* Cu2FeF9 (P-3m1, No. 164): r2SCAN+U valence-band hole effective mass within the ab plane 1.3 m_0, hole mass parallel to the c-axis 1.5 m_0
* ErPaN2Se (I4mm): DFT (r2SCAN) (remark: 4f levels left out) energy above the convex hull 0.0 meV per atom, ρ 9.28 g/cm^3
* Sc3Ru2Si4 (C2/m, No. 12): DFT (r2SCAN) lightness (L*) 74, a* -1, b* (CIELAB color) 0.00, CIELAB chroma 1
* Sc11Pd4Zn9 (Cmmm, No. 65): DFT (r2SCAN) Pd–Zn nearest-neighbor distance 2.69 Å, Sc–Pd nearest-neighbor distance 2.70 Å, Sc–Zn nearest-neighbor distance 2.86 Å
* RbAuI2 (R-3m, No. 166): r2SCAN+SOC hole-band spin splitting 0.00 meV, valence-band spin-splitting strength αv 0.00 eV Å, conduction-electron spin splitting 0.00 meV, conduction band spin splitting parameter αc 0.00 eV Å
* MoCrSi4 (C2/m, No. 12): DFT (r2SCAN) mean imaginary part of the interband dielectric function from 800 to 2500 nm 6.5
* KNa2ThF8 (I-4m2, No. 119): DFT (r2SCAN) (ρλ)_max (worst transport axis) 776 ×10⁻¹⁶ Ω m², transport spin polarisation -100 %
* Ba3InBi3 (Pnma): r2SCAN+rVV10 formation enthalpy -1.00 eV atom⁻¹
* KPuMo2O8 (P-3m1, No. 164): r2SCAN+U Mo–O nearest-neighbor distance 1.72 Å, Pu–O nearest-neighbor distance 2.33 Å, K–O nearest-neighbor distance 2.85 Å
* Y2Ag2USe6 (P-1, No. 2): r2SCAN+rVV10 Ag–Se nearest-neighbor distance 2.63 Å, U–Se nearest-neighbor distance 2.84 Å, Y–Se nearest-neighbor distance 2.84 Å
* ScRh4B4 (P42/nmc): DFT (r2SCAN) Bader volume averaged over Sc sites 10.6 Å3, Bader volume averaged over Rh sites 15.0 Å3, Bader volume averaged over B sites 7.7 Å3
* C15H15N5O2 (P-1, No. 2): r2SCAN+SOC hole-band spin splitting 0.00 meV, valence-band spin-splitting strength αv 0.00 eV Å, conduction-electron spin splitting 0.00 meV, conduction band spin splitting parameter αc 0.00 eV Å